DFT results

With r2SCAN+rVV10, we obtain for a (1 0 2)-oriented surface of Bi₃KO₃SIF (space group P2₁/m, No. 11) a γ_surf of 0.57 J/m2.
Calculations on WZr₂HfC₄ (space group R-3m, No. 166) with r2SCAN meta-GGA yield a net magnetization of 0.00 μB/atom.
Calculations on a (1 1 6)-oriented surface of AlGaMo (space group I4₁md, No. 109) with r2SCAN meta-GGA yield a γ_surf of 2.00 J/m2.
With r2SCAN meta-GGA, we obtain for BeAl4B2O10 (space group Pc) (no spin) a volume per atom of 7.8 Å³/atom.
Calculations on Co₂NaO₄ (space group P2₁/m, No. 11) with r2SCAN+U+rVV10 yield a heat of formation of -1.31 eV/atom.
Calculations on RhW (space group P4/mmm, No. 123) with r2SCAN meta-GGA yield a theoretical VBM–CBM gap of 0.00 eV. Experiment gives RhW (phase not stated) a band gap of 0 eV (a metal, no gap).
Calculations on a (1 1 2)-oriented surface of CuTiSi (space group Pnma, No. 62) with r2SCAN meta-GGA yield a γ_surf of 1.99 J/m2.
With derived from the study of a defect (r2SCAN, against HSE06's band edges), and from the study of self-trapping (r2SCAN, with the carrier's self-interaction removed), we obtain for interstitial hydrogen in Bi₂Ba₂O₅ (space group P2₁/c, No. 14) a ΔE for replacing h⁺ with H⁺ of -1.06 eV.
Calculations on BeMg₃YB₁₅ (space group Pm, No. 6) with r2SCAN meta-GGA yield a volume per atom of 9.4 Å³/atom.
Calculations on AgNaF₄ (space group Cmc2₁, No. 36) with HSE06+D3 yield a heat of formation of -1.65 eV/atom.
With r2SCAN meta-GGA, we obtain for the (100) surface of Mg5Ag4Ga2 (space group Pbam) a γ_surf of 0.84 J/m2.
With r2SCAN meta-GGA, we obtain for GaRhTi₆ (space group P4/mmm, No. 123) a max. atomic moment of 1.43 μ_B, a magnetisation μ0M of 0.55 T, a spin polarization ratio at the Fermi energy (absolute value) of 72 % and an energy by which FM order is favored over the best competing order of 92 meV per magnetic atom.
Calculations on InTlS₂ (space group C2/c, No. 15) with r2SCAN+rVV10 yield an Eb (hydrogenic acceptor) of 12.2 meV, an acceptor Bohr radius of 21.2 Å, a hydrogenic donor ionization energy ED of 6.4 meV, a donor Bohr radius of 40.6 Å and an effective static dielectric constant seen by a point charge of 27.2.
Calculations on Ga2WN4 (space group I-4) with r2SCAN+rVV10 yield a ρ of 6.78 g/cm3 and a cohesive energy of the solid of 5.19 eV/atom.
With r2SCAN meta-GGA, we obtain for PtIrSi (space group F-43m, No. 216) a bulk modulus K of 260 GPa.
Calculations on a (0001)-oriented surface of AuCoO₂ (space group P6₃/mmc, No. 194) (NM calculation) with r2SCAN+rVV10 yield a workfunction of 4.90 eV.
With r2SCAN, against HSE06's band edges, we obtain for interstitial hydrogen in GeSi₃C₄ (space group I-42m, No. 121) a donor depth below Ec of 0.57 eV, an EA − EV of 1.78 eV, an ionisation energy of the defect's deepest level with respect to the closer band edge of 0.57 eV and a formation energy of H_i⁺ at the VBM relative to H₂ gas of 1.32 eV.
Calculations on a (1 0 2)-oriented surface of ScTe₃ (space group P2₁/m, No. 11) with r2SCAN+D4 (remark: perhaps lowered by a distortion) yield a γ_surf of 0.20 J/m2.
With r2SCAN+rVV10, we obtain for AcCuBi2 (space group I4/mmm) a ρ of 10.42 g/cm3, a ΔE vs. competing phases of 23 meV atom⁻¹, a cohesive energy of the solid of 3.89 eV/atom and a DOS at the Fermi level of 0.27 per eV per atom.
Calculations on Pt₂Ta₉C₈ (space group R-3m, No. 166) with r2SCAN meta-GGA yield a ρ of 15.35 g/cm3, a ΔE vs. competing phases of 55 meV atom⁻¹, a cohesive energy of the solid of 8.19 eV/atom and a DOS at the Fermi level of 0.40 per eV per atom.
With r2SCAN+rVV10, we obtain for Pr₂₂Ca₃C₈Br₄₀ (space group P-1, No. 2) (remark: 4f moments left out) a net magnetization of 0.00 μB/atom.
Calculations on PtK₂S (space group Cmcm, No. 63) with HSE06 hybrid DFT yield a theoretical VBM–CBM gap of 0.68 eV.
With r2SCAN meta-GGA, we obtain for Ir₂CsSi₂ (space group I4/mmm, No. 139) a bulk modulus K of 50 GPa.
With r2SCAN meta-GGA, we obtain for Cu₂YCsOI₄ (space group C2/m, No. 12) a net magnetization of 0.00 μB/atom.